According to RPBE//rev-vdW-DF2, the reaction Ti(CH3)Cl* → Ti(CH3)* + Cl* on Si/Ti-terminated Ti5Si3(0001) (remark: this method puts whole depositions too far uphill; the program warned about an electronic state) has a reaction energy (each species adsorbed separately) of -0.29 eV.

According to PBEsol ΔSCF on r²SCAN+rVV10 geometries, a C atom (in a molecule with no bond to the surface; bonded to 3 H and C) of intact adsorbed EtOH on a-Si<sub>3</sub>N<sub>4</sub> with 4.3 NH<sub>2</sub>/nm² and 4.3 NH/nm² (coverage 0.86 per nm²) (remark: not checked against measurements; one small patch, and a learned potential made the glass; the surface is metastable, as it has a lower form) has a core-level C 1s binding-energy shift (relative to C bonded to 3 H and C in gaseous EtOH) of -1.52 eV.

According to r²SCAN on HSE06 geometries, Zr<sub>Hf</sub>-C<sub>O</sub> in baddeleyite-type HfO<sub>2</sub> (charge +1, spin 1/2, on the O site with 3 Hf at a mean 2.08 Å, about C1 symmetry, nucleus: O with 1 C at 1.45 Å, 2 Hf at 2.21 Å and 1 Zr at 2.22 Å, 1.45 Å from the atom with the most spin) has a quadrupole coupling eQVzz/h of ¹⁷O of -7.29 MHz and a net spin on the atom (in its Voronoi cell) of 0.076 electrons.

At the G0W0@ωB97X-D3(BJ)//ωB97X-D3(BJ) level, gaseous Co(OMe)2 (name: dimethoxocobalt) (remark: not checked against measurements) shows a binding energy of occupied level 19 (counted from the highest, with levels of like energy grouped) of 21.9 eV, a binding energy of occupied level 20 (counted from the highest, with levels of like energy grouped) of 30.0 eV and a binding energy of occupied level 21 (counted from the highest, with levels of like energy grouped) of 30.4 eV.

At the HSE06-D3(BJ)//r²SCAN+rVV10 with a ωB97M-V cluster correction level, the reaction O-H* + ZrBr4 → O-ZrBr3* + HBr (first ligand exchange) on hydroxylated α-cristobalite SiO<sub>2</sub>(101) (single silanols, 4.9 OH/nm²) (1.63 nm² cell) (remark: not checked against measurements) shows an adsorption energy before reaction (negative if bound) of -1.34 eV, a reaction energy (from the separated reactants to the separated products) of -0.73 eV, a reaction energy (from the separated reactants to the adsorbed products, before desorption) of -0.90 eV and a desorption energy of the gaseous product of 0.17 eV.

According to r²SCAN ΔSCF on HSE06 geometries, a Ga atom (bonded to 3 O at 1.80 to 1.82 Å and 1 S at 2.25 Å; bonded to the added S; 1.0 Å into the amorphous InGaZnO4 from the interface) at an O vacancy with added S (charge 0; 1.6 Å into the amorphous InGaZnO4 from the interface) in a stack of amorphous Al2O3 on amorphous InGaZnO4 (remark: atoms' shifts narrowly missed their lab check; one small model of the interface) has a core-level Ga 2p binding-energy shift (relative to the same atom without the defect) of 0.41 eV.

According to r²SCAN+rVV10, the reaction Y* + SnCl4(g) → [1 Sn in Y's place, with 1 Cl adsorbed]* + YCl3(g) at a top Y atom (originally bonded to 5 O) on clean bixbyite Y<sub>2</sub>O<sub>3</sub>(111) (1.94 nm² cell) (remark: not checked against measurements) has a reaction energy of the conversion of -0.70 eV.

According to HSE06 ΔSCF on r²SCAN+rVV10 geometries, a C atom (in C3H10AlN2O; bonded to 3 H and C; one of 2 alike) of the adsorbed product of the step N-AlMe(OiPr)* + N2H4 → N-Al(OiPr)(NHNH2)* + CH4 (earlier: AlMe2(OiPr) monomer binds at N-H and loses Me as CH4) on AlN(10-10), with one NH2 on each top Al and one H on each top N (coverage 1.08 per nm²) (remark: not checked against measurements; the product may have lower forms) has a core-level C 1s binding-energy shift (relative to C bonded to 3 H and C in gaseous AlMe2(OiPr)) of -0.94 eV.